DFT results

aqueous [SeO2(OH)]⁻, trigonal pyramidal, singlet by B3LYP-D4/C-PCM with no outer waters → Se–O bond length for the oxo ligand 1.672 Å, d(Se–OH) 1.883 Å